First-principles data

Task: estimate the r2SCAN result for the Ta-W compound Ta3W2 (space group C2/m).
Answer: mean radius of the first coordination shell around the tantalum site 2.956 Å